an O vacancy with added OH near the interface of nitrided SiO2 on the polar faces of 4H-SiC, 0.9 Å into the amorphous SiO2 from interface 1, the Si face, (0001), of 4H-SiC against nitrided SiO2
functional: DFT-r2SCAN
remark: one site in one model; a lower structure may be missing; not checked against measurements
passivation reaction energy (negative if exothermic) exchanging atoms with H2 molecules and O2 molecules (Fermi level at mid-gap of 4H-SiC): -4.37 eV
passivation energy using H₂O, liberating 1/2 H₂, negative when exothermic, with EF at gap centre of 4H-SiC: -1.89 eV